We ran ωB97M-V//PBE0-D3(BJ) on gaseous MoH2(EtCp)2 and found that its multiplicity of the lowest-energy spin state is 1.
When gaseous Mo(NtBu)(OH)⁺ (cation of: (tert-butylimido)(hydroxo)molybdenum) is calculated with ωB97M-V//ωB97X-D3(BJ), the ground-state 2S + 1 value is 3.
When gaseous Ru(OH)2F4 is calculated with ωB97M-V//ωB97X-D3(BJ) (remark: spin-contaminated), the 2S + 1 of the lowest-energy spin state is 3.
When gaseous HCS⁻ (anion of: thioformyl radical) is calculated with ωB97M-V//ωB97X-D3(BJ), the ground-state 2S + 1 value is 1.
We ran ωB97M-V//ωB97X-D3(BJ) on gaseous MoO2(NEt2)⁻ (anion of: (diethylamido)dioxomolybdenum) and found that its ground-state 2S + 1 value is 1.
We ran ωB97M-V//PBE0-D3(BJ) on gaseous IrI (remark: spin-orbit coupling is treated only roughly) and found that its spin multiplicity of the lowest-energy spin state is 3.
We ran ωB97M-V//ωB97X-D3(BJ) on gaseous Fe(O2CH)⁺ (cation of: (formato)iron) and found that its ground-state 2S + 1 value is 5.
When gaseous TaCl3(OtBu)⁻ (anion of: (tert-butoxo)trichlorotantalum) is calculated with ωB97M-V//ωB97X-D3(BJ) (remark: spin-contaminated), the ground-state 2S + 1 value is 1.
We ran ωB97M-V//ωB97X-D3(BJ) on gaseous MnMe2⁺ (cation of: dimethylmanganese) and found that its ground-state 2S + 1 value is 5.
When gaseous [IrCl(CO)2]2 is calculated with ωB97M-V//PBE0-D3(BJ), the spin multiplicity of the lowest-energy spin state is 1.
When gaseous RuF(CO)3⁻ (anion of: tricarbonylfluororuthenium) is calculated with ωB97M-V//ωB97X-D3(BJ), the ground-state 2S + 1 value is 1.
We ran ωB97M-V//ωB97X-D3(BJ) on gaseous CoOCp(CO) (remark: a species has a lower, rearranged form) and found that its 2S + 1 of the lowest-energy spin state is 3.
We ran ωB97M-V//ωB97X-D3(BJ) on gaseous Hf(OEt)2⁻ (anion of: diethoxohafnium) and found that its ground-state 2S + 1 value is 2.
We ran ωB97M-V//ωB97X-D3(BJ) on gaseous Mo(NtBu)Cl2⁺ (cation of: (tert-butylimido)dichloromolybdenum) and found that its ground-state 2S + 1 value is 2.
When gaseous Mo(OH)3 (name: trihydroxomolybdenum) is calculated with ωB97M-V//ωB97X-D3(BJ), the ground-state 2S + 1 value is 4.
We ran ωB97M-V//ωB97X-D3(BJ) on gaseous IrClBr⁺ (cation of: bromochloroiridium) (remark: a ground state's spin is unsure) and found that its ground-state 2S + 1 value is 5.
We ran ωB97M-V//ωB97X-D3(BJ) on gaseous Sn(SiH3)2 (name: bis(silyl)tin) and found that its ground-state 2S + 1 value is 1.
When gaseous Cr(iPr-amd)3 (iPr-amd: N,N'-diisopropylacetamidinato) is calculated with ωB97M-V//PBE0-D3(BJ), the spin multiplicity of the lowest-energy spin state is 4.
We ran ωB97M-V//ωB97X-D3(BJ) on gaseous SnEt⁺ (cation of: ethyltin) and found that its ground-state 2S + 1 value is 1.
When gaseous PO(OMe) (name: methoxooxophosphorus) is calculated with ωB97M-V//ωB97X-D3(BJ), the ground-state 2S + 1 value is 1.
When gaseous MoCl2(PMe3)⁺ (cation of: dichloro(trimethylphosphine)molybdenum) is calculated with ωB97M-V//ωB97X-D3(BJ), the ground-state 2S + 1 value is 4.
We ran ωB97M-V//ωB97X-D3(BJ) on gaseous FeCpH(CO)2⁻ (anion of: dicarbonyl(cyclopentadienyl)hydridoiron) and found that its ground-state 2S + 1 value is 2.
We ran ωB97M-V//ωB97X-D3(BJ) on gaseous MoCp2Cl2 (name: dichlorobis(cyclopentadienyl)molybdenum) and found that its ground-state 2S + 1 value is 1.
When gaseous Zr(SH)2⁻ (anion of: bis(sulfanyl)zirconium) is calculated with ωB97M-V//ωB97X-D3(BJ), the ground-state 2S + 1 value is 2.